PBEsol ΔSCF on r2SCAN+rVV10 geometries gives a surface Co atom (bonded to 7 Si, and to Si of the adsorbate; 0.6 Å below the adsorbate-free surface's top heavy atom) beside intact adsorbed SiH2 on clean Si-Co-Si trilayer-terminated CoSi₂(111) (at a coverage of 0.91/nm²) (remark: its lab check passed, but had no case like this; its calibration, in a metal, may not carry over) a Co 2p3/2 binding energy (referenced to the Fermi level, calibrated to one measured line) of 778.49 eV.
r2SCAN ΔSCF on r2SCAN+rVV10 geometries gives a surface Co atom (bonded to 9 Co, and to Si of the adsorbate; level with the adsorbate-free surface's top heavy atom; one of 3 alike) beside reacted SiH2I2 (split into SiH (on Co), H (on Co) and 2 × I (on Co)) on clean (0001) surface of cobalt (at a coverage of 1.19/nm²) (remark: its lab check passed, but had no case like this; its calibration, in a metal, may not carry over; other products may be lower; about the mean of a spin-split line) a Co 2p3/2 binding energy (referenced to the Fermi level, calibrated to one measured line) of 778.33 eV.